Simulation summary

Task: estimate the DFT-LDA result for a (001)-oriented slab of LaCuIn₂ (around 11 Å in thickness, indices relative to the ordered structure's axes).
Answer: theoretical band gap Eg 0.0 eV

Task: estimate the N12 result for HfTa₂AlC₄ (P1, triclinic).
Answer: theoretical band gap Eg 0.0 eV